{"formula": "zircon (ZrSiO4)", "case": "V_O–H_i pair, defect charge -2, C1 point symmetry", "xc": "PBEsol at r2SCAN's lattice", "bond length H-Zr (the shortest at the defect, 96-site cell, one k-point) [Å]": 1.896}